Cd2SSe (R-3m, rhombohedral) by DFT-r2SCAN -> density 6.419 g/cm³, mean distance to the nearest neighbour 2.774 Å, lattice constant a 3.946 Å, lattice constant c 19.33 Å, mean distance from the Cd site to its 6 nearest neighbours 2.791 Å
VCd2Ge (P4/mmm) by DFT (LDA) -> density of states within about 0.2 eV of the Fermi level 1.070 states/eV per atom, mean Fermi velocity 2.887 10⁵ m/s, spin polarisation near the Fermi level 45.24 %, largest spin moment on one atom 1.268 μB
TiPtIr2Si4 (Pm, monoclinic), uniaxially strained by -1.5% along [001] by DFT-PBEsol -> lattice constant a 5.432 Å, lattice constant b 3.601 Å, lattice constant c 6.020 Å, density 10.43 g/cm³, mean distance to the nearest neighbour 2.422 Å, shortest distance from Ir to its first shell of neighbours 2.360 Å
ReTe2 (P-3m1) by PET-OMat-S (machine-learned potential) (remark: doubtful: it includes the strain energy of another functional's geometry) -> formation energy 0.28 eV per atom
PdFePtNi (Pmmm, orthorhombic) by DFT-PBE -> formation energy -0.16 eV per atom
Y6GaAlC2 (P4/mmm, tetragonal) by PET-OMat-S (machine-learned potential) -> shear modulus (Hill average) 64.50 GPa, Young's modulus (Hill average) 151.3 GPa, elastic constant C11 173.5 GPa, elastic constant C12 28.71 GPa, elastic constant C13 28.58 GPa, elastic constant C33 174.0 GPa
CuFeTa2O7 (C2) by DFT-PBEsol -> largest spin moment on one atom 3.833 μB
MgZn3SSe3 (Pm, monoclinic), +2% isotropic strain within the (001) plane by PBEsol+D3(BJ) -> calculated band gap 1.42 eV
MAX-phase Cr2CGe by MACE-MPA-0 (machine-learned potential) -> volume 11.0 Å³ per atom
BiInS2Te (Imm2, orthorhombic) by DFT-r2SCAN -> volume 36.2 Å³ per atom
Co4GeSi3 (R3), at 3 GPa by DFT-PBE -> volume 11.1 Å³ per atom
RuCoAl2 (P4/mmm) by SevenNet-0 (machine-learned potential) -> bulk modulus 194 GPa
Ca3Mn2O7 (Cmcm, orthorhombic), -2.4% isotropic strain within the (001) plane by DFT (LDA) -> largest spin moment on one atom 2.745 μB
ZrWSe2Te2 (P3m1) by DFT (LDA) -> density of states within about 0.2 eV of the Fermi level 0.464 states/eV per atom
WMoN2 (Pnnm) by DFT-PBE (remark: doubtful: the cells may differ in a second way, such as a distortion that only some of them made, so their differences needn't come from the stated change) -> volume 10.1 Å³ per atom
ZrVSiGe (Pmm2, orthorhombic), -1.2% isotropic strain within the (001) plane by vdW-DF-cx -> volume 16.1 Å³ per atom
HfCrTiN3 (P3m1, trigonal) by MACE-MPA-0 (machine-learned potential) (remark: not the ground state; without LO-TO splitting) -> highest zone-center phonon 481 cm⁻¹
Hf2TiVO8 (Cmm2, orthorhombic) by SCAN (remark: doubtful: it includes the strain energy of another functional's geometry) -> formation energy -3.43 eV per atom
HgZnSe2 (R3m, rhombohedral), -1% isotropic strain within the (0001) plane by PET-OMat-S (machine-learned potential) -> lowest optical phonon at the zone centre (negative if imaginary) 32.52 cm⁻¹
HfTiN2 (C2/m, monoclinic), +1.5% isotropic strain within the (100) plane by DFT-PBEsol -> lattice constant a 10.11 Å, lattice constant b 3.135 Å, lattice constant c 5.446 Å, density 9.941 g/cm³, mean distance to the nearest neighbour 2.148 Å, shortest distance from Ti to its first shell of neighbours 2.127 Å
MgMnSe2 (P-4m2, tetragonal) by TPSS -> largest spin moment on one atom 4.243 μB
wurtzite BeSe by revPBE+D3(BJ) -> calculated smallest direct gap 4.190 eV; vs experiment: BeSe (zincblende, F-43m): smallest direct gap = 5.5 eV (direct gap at zone centre)
PdNiGeSi (Pm, monoclinic), +3% isotropic strain within the (001) plane by DFT-PBE -> density of states within about 0.2 eV of the Fermi level 0.258 states/eV per atom, energy relative to the unstrained cell 14.85 meV/atom, mean in-plane stress, positive in tension 5.152 GPa
Pb3HfZr2O9 (Cmmm) by WC -> formation energy -2.60 eV per atom